Calculated properties

## gaseous LaCl3(CO)⁺, doublet, cation of: carbonyltrichlorolanthanum
ωB97X-D3(BJ) results
Hirshfeld charge on La: 1.06 e
lowest net atomic charge on Cl from Hirshfeld population analysis: -0.21 e
most positive stockholder (Hirshfeld) charge of any Cl atom: -0.02 e
q_Hirshfeld(CO): 0.20 e
Hirshfeld spin on La: 0.01
lowest Hirshfeld atomic spin density among the Cl atoms: 0.00